Simulation summary

tetragonal zirconia-type ZrO2 (001)–Pd (111) interface / r²SCAN+rVV10 / interface distance d_int 1.94 Å